* CH2CCHCH* + O* → CHCHCCH* + OH* on Ru(10-15): optB88-vdW//rev-vdW-DF2 (remark: the same calculation in rev-vdW-DF2 missed its lab check) activation barrier from reactants adsorbed at infinite separation 1.39 eV
* C2H5* + O* → C2H4* + OH* on Mo(321): optB88-vdW//rev-vdW-DF2 (remark: the same calculation in rev-vdW-DF2 missed its lab check) activation barrier from reactants adsorbed at infinite separation 1.42 eV
* Ir(CH2CHCH2)(CO)3* + O* → Ir(CH2CHCH)(CO)3* + OH* on Ir(111): RPBE//rev-vdW-DF2 (remark: a bond is so stretched that an adsorbate may be little more than its pieces; a ligand is bound by another atom than usual) activation barrier from reactants adsorbed at infinite separation 1.72 eV
* reaction of adsorbed BF with adsorbed H to form adsorbed HF and adsorbed B on rhodium (111): rev-vdW-DF2 (remark: this method missed its lab check) activation barrier from reactants adsorbed at infinite separation 2.42 eV